| Crystal | System | Theory | Remark | Result |
|---|---|---|---|---|
| reaction CF3CF=CH2(g) → CH2CFCF2(g) + F(g) | parent molecule: 2,3,3,3-tetrafluoropropene | r2SCAN-D4//ωB97X-D3(BJ) | not checked against measurements | bond dissociation energy at 0 K 4.76 eV |
| reaction Mo((CH3)3CNH)(NH3)* → Mo((CH3)3CN)(NH3)* + H* on Mo/N-terminated β-Mo2N(001) | - | harmonic transition-state theory on r2SCAN+rVV10//rev-vdW-DF2 | the same calculation in rev-vdW-DF2 missed its lab check on barriers; the program warned about an electronic state; the barrier may be too low, as DFT didn't follow the whole path | log10 of the forward rate constant in s⁻¹ (200 °C) 3.0; log10 of the forward rate constant in s⁻¹ (300 °C) 4.8; log10 of the forward rate constant in s⁻¹ (400 °C) 6.1; log10 of the backward rate constant in s⁻¹ (300 °C, per site at unit coverages) 1.0 |